HISS predicts that a peroxide center from intrinsic hole trapping (q = +2) in amorphous indium-gallium-zinc oxide with a metal atom ratio of 2:1:2 (on atoms within a few Å of an O site at the top of the valence band, originally bonded to In at 2.02 Å, In at 2.08 Å, Zn at 2.14 Å, Fermi level at the conduction band minimum, against the perfect film) (remark: a learned potential made the glass; not checked against measurements, and a related check on crystals missed; one site in one model; includes a lasting rearrangement of the glass) has a defect formation energy E^f[X^q] for q = +2 of 3.70 eV.
hybrid DFT (HSE06) gives a Si dangling bond (backed by two Si and one O) near the interface of SiO2 on Si(001) (model 3) (0.8 Å into the Si from interface 2) (remark: one site in one model; this method failed its lab check) an E_t − E_v (+1/0), Si of 0.55 eV, a CTL (+1/0) depth below the Si CBM of 0.58 eV, an E_t − E_v (+1/0), a-SiO₂ of 4.70 eV and an E_CBM(a-SiO₂) − ε(+1/0) of 2.77 eV.
r²SCAN-D4//ωB97X-D3(BJ) predicts that the GeF₂ + F⁻ channel of DEA to gaseous GeF₃ (remark: not checked against measurements) has an E_th (thermochemical, 0 K) of -0.23 eV.
HSE06 ΔSCF on r²SCAN+rVV10 geometries predicts that a surface Hf atom (bonded to 6 O, and to N of the adsorbate; 1.7 Å below the adsorbate-free surface's top heavy atom; one of 2 alike) beside intact adsorbed Hf(NMe2)4 on hydroxylated monoclinic HfO₂(1̄11) surface (2.3 terminal OH/nm², 2.3 bridging OH/nm²) (coverage 0.76 per nm²) (remark: its lab check passed, but had no case like this; at best metastable, as a reacted form is lower; less sure for a transition metal in a compound) has a Hf 4f7/2 relative binding energy (substrate line set to zero) of -0.02 eV.
r²SCAN+rVV10 predicts that the reaction 1/2 Cl2(g) → Cl(surface) on Cu(111) surface carrying 18.2 adsorbed chlorine atoms per nm², with no termination before adsorption (0.66 nm² cell) (remark: this method missed its lab check; a rebuilt layer, which a real surface needn't reach; r2SCAN+rVV10's magnetism here may be an artefact) has a mean energy of reaction for building up this coverage from zero of -1.53 eV and a mean reaction energy between 13.7 nm⁻² and this coverage of -1.22 eV.
DFT (r2SCAN) gives Lu3Ni8Al (space group P63/mmc) (r2SCAN structure) a specific Sharvin conductance, (0001) plane of 0.487 ×10¹⁵ S/m², a specific Sharvin conductance, (101̄0) plane of 0.320 ×10¹⁵ S/m², a specific Sharvin conductance, (112̄0) plane of 0.326 ×10¹⁵ S/m² and a specific Sharvin conductance, (101̄1) plane of 0.349 ×10¹⁵ S/m².
hybrid DFT (HSE06) gives vacant O site near the boundary between non-crystalline HfO₂ and non-crystalline In₂O₃ (5.4 Å into the amorphous HfO2 from interface 1, total charge +1, reaction: H in the O vacancy → the vacancy + H on a nearby anion) (remark: one path at one site in one model; an end point may not be fully relaxed; the products have a lower arrangement; not checked against measurements) a reverse reaction barrier of 0.42 eV and an energy of reaction (final minus initial state) of 1.92 eV.
r²SCAN + defect scattering theory predicts that a substitutional gold impurity in tantalum (space group Im3̄m, No. 229) has a dρ_0/dc (c → 0) of 3.90 μΩ cm per at.%.
DFT (r2SCAN) gives an O atom (bonded to 1 In, 2 Ga and 1 Zn; 2.51 Å from the defect) at an O vacancy holding two H (charge 0; as two H on metals; the missing O was bonded to 2 In and 2 Ga; nearest metals Ga at 1.7 Å, Ga at 2.2 Å, In at 2.4 Å, In at 2.4 Å and Zn at 3.6 Å) in In-Ga-Zn oxide (amorphous, 4:2:3 metal atomic ratio) (remark: not checked against measurements; a learned potential made the glass; with the core hole its sign may differ) an initial-state O 1s core-level shift (CLS) from the mean O binding energy in the defect-free film of 0.41 eV and an initial-state chemical shift of the O 1s XPS binding energy from the same atom's defect-free value of -0.02 eV.
DFT (r2SCAN) predicts that As-site S at the 30° Ga-core Shockley partial in gallium arsenide (space group F4̄3m, No. 216) (Burgers vector 1/6⟨112⟩, line along ⟨110⟩, glide plane (111), core structure: glide set, with its core atoms paired along the line, one defect per 16.0 Å of line) has a nearest-neighbour distance of S in the bulk, charge state +1 of 2.49 Å and a q_Löwdin(S), bulk, defect charge +1 of -0.10 e.
r²SCAN+rVV10 gives the band of the antisymmetric N-H stretch of NH2 bonded to Si (2 modes per cell) at the reacting site after the step N-MoF5* + NH3 → N-MoF4(NH2)* + HF (earlier: MoF6 binds at N-H and loses F as HF; one surface proton had also moved) on (0001) surface of β-Si₃N₄ bearing 6.0 NH₂ and 6.0 NH per square nanometer (1.5 nm² cell) (remark: the product may have lower forms) an avg. bond length (stretching bonds) of 1.011 Å and an interatomic force constant along the bond axis, from the Cartesian Hessian of 42.0 eV/Å².
DFT (r2SCAN) gives an O atom (neighbours In at 2.08 Å (which has 5 O), In at 2.21 Å (6 O), In at 2.28 Å (6 O), In at 2.61 Å (5 O); 3.07 Å from the defect) at an O vacancy holding one H (charge +1; as H on metal; the missing O was bonded to 3 In; nearest metals In at 2.1 Å, In at 2.3 Å, In at 2.5 Å, In at 3.1 Å and In at 3.2 Å) in In-Zn-O in the amorphous phase (In:Zn at. ratio 5:1) (remark: not checked against measurements; a learned potential made the glass; without the cell's charged background, about 0.2 eV higher per unit of positive charge; with the core hole its sign may differ) an initial-state O 1s core-level shift (CLS) from the mean O binding energy in the defect-free film of 0.01 eV and an initial-state chemical shift of the O 1s XPS binding energy from the same atom's defect-free value of 0.33 eV.
scalar-relativistic r²SCAN gives the silicon–hafnium neutral-atom pair in isolation (lowest electronic state found, spin-unrestricted) an expectation value of S² at a separation of 0.25 Å of 2.06, an expectation value of S² at a separation of 0.3 Å of 2.05, an expectation value of S² at a separation of 0.35 Å of 2.03, an expectation value of S² at a separation of 0.4 Å of 2.01, an expectation value of S² at a separation of 0.45 Å of 2.00 and an expectation value of S² at a separation of 0.5 Å of 6.00.
PBE0-D3(BJ)//ωB97X-D3(BJ) predicts that the gas-phase silylation TiCl4 + SiH4 → Ti(SiH3)Cl3 + HCl (remark: not checked against measurements) has a ΔH‡ (298 K, singlet path, vs. separated reactants) of 168.8 kJ/mol.
r²SCAN-D4//ωB97X-D3(BJ) gives the gas-phase ion-pair formation e⁻ + SeH(SMe) → SeH⁻ + SMe⁺ + e⁻ (remark: not checked against measurements) an E_th (thermochemical, 0 K) of 9.27 eV.
harmonic transition-state theory on RPBE//rev-vdW-DF2 predicts that SiH₂Cl* dissociation to SiHCl* + H* over the hexagonal MoSi₂(101̄1) surface with Si termination (remark: no saddle, as the path falls straight to the products) has a log10 of the backward rate constant in site⁻¹ s⁻¹ at 300 °C and unit coverages of 7.4.